{"formula": "(112̄0) rhombohedral Ag₆ZrF₁₂ surface", "sg": "R3̄, no. 148", "case": "top layer AgF, then F", "xc": "r2SCAN", "E_vac − E_F [eV]": 6.3}